Simulation summary

compound; space group; method; mean distance from the Zr site to its 3 nearest neighbours [Å]
ZrVC; P2_1/m, No. 11; r²SCAN; 2.291